Calculated properties

Within r2SCAN, a Si dangling bond (backed by two Si and one Ge, a centre of the Pb family) with added H near the interface of SiO₂ on strained Si₀.₅Ge₀.₅(001), lattice-matched in-plane to Si (at a depth of 0.9 Å in the Si₀.₅Ge₀.₅ from interface 1) (remark: one site in one model; a lower structure may be missing; the same calculation in HSE06 missed its lab check) is found to have a binding energy of H referenced to interstitial H (8.4 Å into Si₀.₅Ge₀.₅), Fermi energy at the VBM of Si₀.₅Ge₀.₅, positive = bound of 2.58 eV, a binding energy (positive if bound) relative to interstitial H 8.4 Å into the Si₀.₅Ge₀.₅, Fermi level at mid-gap of Si₀.₅Ge₀.₅ of 2.34 eV and an energy gained by moving H from an interstitial site 8.4 Å into Si₀.₅Ge₀.₅ to the bound site, EF at the conduction-band edge of Si₀.₅Ge₀.₅ of 1.92 eV.